PBEsol gives Ga2SeTe2 [Imm2] (remark: doubtful) a static dielectric constant of 14.
r²SCAN+D3(BJ) gives γ-TaNO a static dielectric constant of 34.
r²SCAN+D3(BJ) gives Cs2H4AsP [Imm2] a static dielectric constant of 9.
BLYP+D4 predicts that Be2Mg2STe3 [Pmm2] has a static dielectric constant of 10.